First-principles data

HSE06 on r2SCAN geometries gives an In atom (bonded to 6 O at 2.12 to 2.26 Å) in amorphous indium gallium zinc oxide with an atomic ratio of In:Ga:Zn = 5:1:6 (quenched structure 7, no defects) (remark: such values missed their lab check, which had only other elements; a learned potential made the glass) a ¹¹⁵In quadrupole coupling C_Q (eQV_zz/h) of -128 MHz.
LAK with a full core hole on r2SCAN geometries gives an O atom (neighbours Ga at 1.90 Å (which has 4 O), Zn at 2.02 Å (4 O), In at 2.10 Å (5 O), Zn at 2.41 Å (5 O); 2.47 Å from the defect) at an O vacancy (charge 0; the missing O was bonded to 1 In, 1 Ga and 2 Zn; nearest metals Zn at 1.6 Å, Zn at 1.7 Å, In at 2.2 Å, Ga at 2.4 Å and Zn at 2.8 Å) in amorphous indium gallium zinc oxide with an atomic ratio of In:Ga:Zn = 1:3:6 (1 eV smearing, energy calibration from the experimental ZnO peak position) (remark: such values missed their lab check; a learned potential made the glass) an O K-edge absorption onset at a cross section of 0.25 Mb of 531.41 eV, an intensity-weighted mean energy of the O K-edge absorption (528–548 eV) of 538.49 eV, a position of the 1st of 2 absorption peaks at the O K edge of 533.6 eV and an energy of the 2nd of 2 peaks in the O K-edge XANES of 539.3 eV.
LAK on r2SCAN geometries predicts that an In atom (bonded to 6 O; to 5 O without the defect; 3.62 Å from the defect) at an O vacancy (charge +2; the missing O was bonded to 3 In and 1 Ga; nearest metals In at 2.4 Å, In at 2.4 Å, Ga at 2.5 Å, In at 2.6 Å and Ga at 3.1 Å) in amorphous indium-gallium oxide (1:1 In:Ga) (remark: such values missed their lab check, which had only other elements; a learned potential made the glass; includes a lasting rearrangement of the glass) has a ¹¹⁵In quadrupole coupling C_Q (eQV_zz/h) of 281 MHz.
G0W0@ωB97X-D3(BJ)//ωB97X-D3(BJ) predicts that gaseous ScCl3(PH3) (name: trichloro(phosphine)scandium) (remark: not checked against measurements) has an ionization energy of occupied level 1, counted from the highest, degenerate levels grouped of 11.3 eV, an ionization energy of occupied level 2, counted from the highest, degenerate levels grouped of 11.7 eV, an ionization energy of occupied level 3, counted from the highest, degenerate levels grouped of 12.3 eV, an ionization energy of occupied level 4, counted from the highest, degenerate levels grouped of 12.5 eV, an ionization energy of occupied level 5, counted from the highest, degenerate levels grouped of 13.2 eV and an ionization energy of occupied level 6, counted from the highest, degenerate levels grouped of 15.7 eV.
DFT-HSE06 predicts that interstitial hydrogen near the interface between GeO2 and Ge(111) (6.2 Å into the Ge from interface 1, bonded to 2 Ge at charge +1, bonded to 1 Ge at charge -1) (remark: one site in one model; shallow levels aren't counted) has a thermodynamically stable charge state with the Fermi level at the Ge valence band maximum of 1 e and a stable charge state at the Ge CBM of -1 e.
DFT-PBEsol gives the band of the rock of CH3 bonded to N (the highest in wavenumber of 4 such; one mode per cell) at the reacting site before the step NMe2* → NMe* + CH3* (earlier: NMe2 is adsorbed alone) on clean Mo(110) (simulation cell of 1.1 nm²) (remark: such values missed their lab check in r2SCAN+rVV10) a harmonic frequency ω of 1147 cm^-1.
ωB97X-D3(BJ) gives the reactant complex (RC) of the protolysis SiH2IOH(g) + H2O(g) → SiH2(OH)2(g) + HI(g) (singlet state) a d(Si–I) for the bond broken by the reaction of 2.45 angstrom, a Mayer bond order of the Si–I bond broken in the reaction of 1.05, a d(H–O) for the bond broken by the reaction of 0.97 angstrom, a Mayer bond order of the H–O bond broken in the reaction of 0.97, a Si–O separation for the bond created by the reaction of 3.61 angstrom and a Si-O Mayer bond order (bond formed by the reaction) of 0.00.
DD-PBE0 on HSE06 geometries predicts that a Zn dopant on an Al site paired with a C dopant on an Al site in alpha-Al2O3 (charge +1, spin 1/2, about C1 symmetry, nucleus: O with 4 Al at 1.87 to 2.02 Å, 2.53 Å from the atom with the most spin) has a Fermi contact hyperfine coupling a_iso of ¹⁷O of -14.5 MHz, an axial component of the ¹⁷O hyperfine tensor, (A∥ − A_iso)/2 of -13.3 MHz, a nuclear quadrupole coupling constant of ¹⁷O of 1.28 MHz and a spin-up minus spin-down electron count in the atom's Voronoi cell of 0.072 electrons.